Si(100)-(2×1), with one F on each dimer atom, etch step F2(g) → F (on a further Si) + F (on the site's neighbour Si and a further Si), with the surface's Si-Si parted (the first reaction of F2 near the C-Si back bond of (*Si)2CF2; once the site has reacted with 1 F2; C in place of the reacting Si atom), 1.18 nm² cell
functional: RPBE//r2SCAN+rVV10
remark: not checked against measurements
initial-state adsorption energy E$_{ad}$ (negative for binding): 0.12 eV
E(product) − E(separated reactants): -5.16 eV

OH-terminated α-cristobalite SiO$_{2}$(101) (4.9 single silanols/nm²), etch step (*CH2)2(*O)SiF + H(g) → (*CH2)(*O)SiF• + *CH3 (H• breaking the Si-C back bond, from the C side; CH2 in place of two of the site's O neighbours), in-plane supercell area: 1.63 nm2
functional: HSE06-D3(BJ)//r2SCAN+rVV10
remark: not checked against measurements
binding energy of the reactant on the surface before reaction (negative if bound): -0.03 eV

Si0.5Ge0.5(100)-(2×1), with one Cl on each dimer atom, etch step Cl2(g) → Cl (held as an anion, near the surface but with no covalent bond to it) + Cl (on the site's own Si and its neighbour Ge), with the surface's Si-Ge (the named bond) parted (the first reaction of Cl2 near the Si-Ge dimer bond of (*Ge)(*GeCl)(*Si)SiCl), 1.22 nm² cell
functional: HSE06-D3(BJ)//r2SCAN+rVV10
remark: not checked against measurements; one random arrangement of the alloy
binding energy of the reactant on the surface before reaction (negative if bound): -0.21 eV
E(product) − E(separated reactants): -0.05 eV

H-covered 4H-SiC(000$\bar{1}$) with bilayer steps, apart from the reacting sites, reaction SiH2(g) → SiH2* (addition to dangling bonds; the Si atom bridges the two sites) at two neighbouring atoms of a step's edge (bare Si and bare Si), 2.62 nm² simulation cell
functional: ωB97M-V//r2SCAN+rVV10
remark: not checked against measurements; a structure isn't fully relaxed; its electronic state is in doubt; one of the step's bonds has already formed
pre-reaction adsorption energy, negative when bound: -2.53 eV

Ge(110) surface with H termination, reaction SiH2Cl2(g) + H* → SiH2Cl* + HCl(g) (exchange with a surface group; the two bonds swap partners) at a surface Ge atom, 1.36 nm² simulation cell
functional: ωB97M-V//r2SCAN+rVV10
remark: not checked against measurements
pre-reaction adsorption energy, negative when bound: -0.31 eV
reaction energy ΔE, separated reactants → separated products: 0.55 eV
reaction energy from separated reactants to adsorbed products, before desorption: 0.40 eV
E$_{des}$ of the gaseous product: 0.14 eV

HfO$_{2}$(001) (monoclinic phase, bare surface), etch step CCl4(g) → CCl3 (near the surface, with no covalent bond to it) + Cl (on 2 Hf), where the CCl3 is held as a cation (CCl4 breaking its C-Cl bond), in-plane supercell area: 1.06 nm2
functional: HSE06-D3(BJ)//r2SCAN+rVV10
remark: not checked against measurements; the surface is metastable, as it has a lower form
binding energy of the reactant on the surface before reaction (negative if bound): -0.68 eV

adsorbate-free Mo(110), reaction AlCl3 → AlCl2* + Cl* (dissociative adsorption), 1.12 nm² simulation cell
functional: rev-vdW-DF2//r2SCAN+rVV10
remark: not checked against measurements
pre-reaction adsorption energy, negative when bound: -2.44 eV

β-Si3N4(0001) with 6.0 NH2 and 6.0 NH per nm², etch step (*N)2SiF2 + Cl2(g) → (*N)SiClF2 + *NCl (Cl2 breaking the Si-N back bond; once the site has reacted with 1 HF; the site also has a dative bond to *NH2), 1.50 nm² cell
functional: r2SCAN+rVV10
remark: not checked against measurements
binding energy of the reactant on the surface before reaction (negative if bound): -0.60 eV
E(product) − E(separated reactants): 0.61 eV

H-covered AlN(000-1), reaction Ga(CH3)3(g) + H* → Ga(CH3)2* + CH4(g) (exchange with a surface group; the molecule's C atom bonds to the surface group's H atom, and the rest of the molecule stays on the surface) at a surface N atom, H on three top atoms in four, 1.00 nm² cell
functional: HSE06-D3(BJ)//r2SCAN+rVV10
remark: not checked against measurements
pre-reaction adsorption energy, negative when bound: -1.92 eV
reaction energy ΔE, separated reactants → separated products: -1.17 eV
reaction energy from separated reactants to adsorbed products, before desorption: -1.08 eV

fluorinated β-Ga2O3(010), with 11.6 F per nm², ligand transfer F* + Ga(CH3)3 → CH3* + GaF(CH3)2, which hands CH3 to a top Ga atom (originally bonded to 3 F and 2 O), 1.37 nm² cell
functional: RPBE//r2SCAN+rVV10
remark: not checked against measurements; a ligand has nearly transferred in the adsorbed state; the surface is metastable, as it has a lower form
binding energy of the reactant on the surface before reaction (negative if bound): 0.08 eV

fluorinated α-Al$_{2}$O$_{3}$ (0001) surface with an F coverage of 15.3 nm⁻², ligand transfer F* + Al(CH3)3 → CH3* + AlF(CH3)2, which hands CH3 to a top Al atom (originally bonded to 3 O and 3 F), in-plane supercell area: 1.37 nm2
functional: RPBE//r2SCAN+rVV10
remark: not checked against measurements
binding energy of the reactant on the surface before reaction (negative if bound): 0.23 eV
reaction energy ΔE = E(separated products) − E(separated reactants), lowest-energy surface structure found: 0.97 eV

clean GaN(0001)-(2×2) with Ga adatoms, reaction N2H4(g) → N2H3* + H* (dissociative adsorption; N2H3 goes to the Ga rest atom and H to the Ga adatom) at an adatom and the nearest rest atom (bare Ga and bare Ga), 1.05 nm² simulation cell
functional: RPBE//r2SCAN+rVV10
remark: not checked against measurements
pre-reaction adsorption energy, negative when bound: -0.91 eV
energy of the product relative to the separated reactants: -0.41 eV